With r2SCAN meta-GGA, we obtain for the (010) surface of Y2PdGe (Amm2) (7.7 Å film) a density of states within about 0.2 eV of the Fermi energy of 0.659 states/eV per atom.
Calculations on Cd replacing Si (CdSi) in sinoite (Si2N2O) (substituted fraction x = 1/16) with HSE06 hybrid DFT yield a lattice parameter a of 9.038 Å, a cell length b of 5.509 Å, a length of lattice vector c of 4.908 Å, an average distance from the dopant site to its 4 nearest neighbors of 2.120 Å and a relative change in volume per atom of 2.755 %.
With GGA-PBEsol, we obtain for the (001) surface of BaCa2Sn (#63) (t_film = 9.0 Å) a surface energy γ of 0.62 J/m^2.
With TASK, we obtain for Ba8Sr4O11N (#5) a largest on-site spin moment of 0.627 μB.